Compound, Case, Functional, Remark, Zn 2p3/2 CLS relative to the substrate component [eV]
pristine wurtzite ZnO(10-10), "surface Zn atom (bonded to 3 O, and to N of the adsorbate; 0.1 Å above the adsorbate-free surface's top heavy atom; one of 2 alike) beside the adsorbed product of the step Sn(NMe2)4 → Sn(NMe2)3* + NMe2*, coverage 0.75 per nm²", PBEsol ΔSCF on r²SCAN+rVV10 geometries, "its lab check passed, but had no case like this; the product may have lower forms", -0.07